Calculated properties

compound	symmetry	functional	bulk modulus [GPa]
As1 La1 Se4 Sr4	P4_2/m	r2SCAN+rVV10	51
ThPa3NbV4Si3O28	P1	DFT (r2SCAN)	68
Ca1 Ni7 O14	P-3	r2SCAN+U+rVV10	81
Ga7 Ge3 N13 Zn3	P6_3	DFT (r2SCAN)	187